First-principles data

DFT (PBEsol) run on ErCu2Si2 (I4/mmm) finished: total magnetic moment per atom = 0.50 μB/atom
HSE06 hybrid DFT run on EuMoO4 (I41/a) finished: total magnetic moment per atom = 1.17 μB/atom
BEEF-vdW run on La3Fe2Sb3O14 (R-3m) finished: total magnetic moment per atom = 0.36 μB/atom
r2SCAN+D3(BJ) run on V3C (Pmmn), (100) surface, 8.3 Å film finished: total magnetic moment per atom = 0.22 μB/atom
r2SCAN+rVV10 run on LaCoNiP2 (I-4m2) finished: total magnetic moment per atom = 0.34 μB/atom
PBEsol+SOC run on Ti2FeAl3(10-10) (P6_3/mmc), 4.4 Å film finished: total magnetic moment per atom = 0.24 μB/atom
r2SCAN meta-GGA run on HfZr3VN5(110) (I4mm), 9.0 Å film (remark: not the ground state) finished: total magnetic moment per atom = 0.24 μB/atom
HISS run on double perovskite Ca2ScOsO6(010), 5.6 Å film (remark: not the ground state) finished: total magnetic moment per atom = 0.30 μB/atom
HSE06 hybrid DFT run on Zr5FeZn4 (P4/mmm) finished: total magnetic moment per atom = 0.05 μB/atom
DFT (PBEsol) run on MnCo3Ni6 (P2_1/m) finished: total magnetic moment per atom = 1.19 μB/atom
HSE03 run on NiGaO3(001) (R-3), 8.8 Å film finished: total magnetic moment per atom = 0.20 μB/atom
DFT (PBEsol) run on AgCo3IrAl3 (P4mm) finished: total magnetic moment per atom = 0.52 μB/atom
PBEsol+SOC run on NdRh2Ge2(100) (I4/mmm), 4.1 Å film finished: total magnetic moment per atom = 0.71 μB/atom
MS1 run on CaScTaIr2, thin (100)-oriented layer, about 9 Å thick, with Rh for the outermost Ir finished: total magnetic moment per atom = 0.08 μB/atom
rev-vdW-DF2+U run on MnPtSe4 (C2/m), two-dimensional crystal, 2 layers (remark: not the ground state) finished: total magnetic moment per atom = 0.50 μB/atom
DFT (PBEsol) run on CsVMo2O8, thin (10-10)-oriented layer, about 15 Å thick, with W for the outermost Mo (remark: doubtful) finished: total magnetic moment per atom = 0.15 μB/atom